Computed values

wurtzite ZnO(10-10) surface, hydroxylated to 3.0 terminal OH nm⁻² and 3.0 bridging OH nm⁻², with 3.0 H₂O nm⁻², reaction O-H* + MgCp2 → O-Mg(C5H5)* + CpH (first ligand exchange), 1.34 nm² supercell
functional: r²SCAN+rVV10
remark: not checked against measurements; other bonds change too
adsorption energy of the reactant before it reacts (negative values mean binding): -1.43 eV
energy change on going from the separated reactants to the separated products: -1.04 eV
E(adsorbed products) − E(separated reactants), before desorption: -1.73 eV
product desorption energy: 0.69 eV

gas-phase protolysis MgCp2 + HCl → MgCpCl + CpH
functional: ωB97X-D3(BJ)
Mg–Cl internuclear separation for the new bond in the first-listed product: 2.19 Å
Mg-Cl Mayer BO (bond formed, product 1): 0.96
partial atomic charge (Hirshfeld) on Mg in product 1: 0.56 e
H-C distance (new bond, second product): 1.11 Å
Mayer bond order of the new H-C bond in the second product: 0.92

a single Pd adatom on Au(100)
functional: r²SCAN+rVV10
d_min(adatom–Au) at the saddle point of the lowest-energy hopping path: 2.55 Å
vertical distance above the clean surface's outermost atom at the saddle of the minimum-barrier hop: 1.88 Å
q_Bader at the saddle point of the easiest hop: 0.07 e
adatom local spin magnetic moment, magnitude, by Hirshfeld analysis at the saddle of the minimum-barrier hop: 0.00 μB

amorphous In-Ga-Zn-O (In:Ga:Zn = 1:4:1), Zn atom (bonded to 4 O; 3.89 Å from the defect) at an O vacancy (charge +2; the missing O was bonded to 2 Ga and 1 Zn; nearest metals Ga at 2.3 Å, Zn at 2.4 Å, Ga at 2.6 Å, Ga at 3.5 Å and Ga at 3.6 Å)
functional: r2SCAN
remark: not checked against measurements; a learned potential made the glass; without the cell's charged background, about 0.2 eV higher per unit of positive charge; with the core hole its sign may differ
Zn 1s binding energy shift in the initial-state approximation, relative to the Zn mean in the pristine film: 0.36 eV
initial-state ΔBE(Zn 1s) vs. the same atom without the defect: 0.12 eV

dissociation of adsorbed H₂ into 2 adsorbed H atoms on Ir(111) at a Cl precoverage of 7.8 nm⁻², supercell area of 1.03 nm²
functional: harmonic transition-state theory on r²SCAN+rVV10//rev-vdW-DF2
remark: the same calculation in rev-vdW-DF2 missed its lab check on clean surfaces' barriers; the search may have missed a lower arrangement of the layer; no saddle was found on the path
base-10 logarithm of the forward reaction rate constant in s⁻¹ at 200 °C: 11.6
base-10 logarithm of the forward reaction rate constant in s⁻¹ at 300 °C: 11.9
base-10 logarithm of the forward reaction rate constant in s⁻¹ at 400 °C: 12.2
300 °C reverse rate constant per site at unit coverages, log10(k/s⁻¹): 11.6
common logarithm of the reaction probability per surface collision from the gas phase at 300 °C, layer blocking not included: -0.6

3C-GaP, P-on-Ga antisite defect, total magnetic moment 0 μB for q = +2 and 1 μB for q = +1
functional: HISS + one-dimensional multiphonon theory with HSE06 coupling
remark: such values missed their lab check badly, and real capture can be far faster
direct non-radiative multiphonon capture cross-section for holes at room temperature, defect initially in charge state +1: 8.2e-19 cm²

ordered Mg₀.₂₅Zn₀.₇₅Se (P-43m, cubic), As substitutional on Mg, ordered phase of the alloy
functional: r2SCAN
minimum As–Se interatomic distance in charge state +2: 2.52 Å
Δr(As) from the lattice site, q = +2: 0.01 Å
minimum As–Se interatomic distance in charge state 0: 2.60 Å
Δr(As) from the lattice site, q = 0: 0.66 Å
minimum As–Zn interatomic distance in charge state -1: 2.44 Å
Δr(As) from the lattice site, q = -1: 0.82 Å

one Cl atom on free-standing monolayer 1H-WS2 with two S vacancies, one in each face and as close as they can be
functional: transition-state theory on RPBE-D3(0) on r²SCAN+rVV10 geometries
remark: not checked against measurements; bonds of the sheet break open; the atom probably desorbs more easily than it passes; rough, by a factor of ten or more; no tunnelling
log_10[k(25 °C)/s⁻¹] for crossing the sheet-penetration barrier from the site where it lands: -54.5
log_10[k(400 °C)/s⁻¹] for crossing the sheet-penetration barrier from the site where it lands: -17.2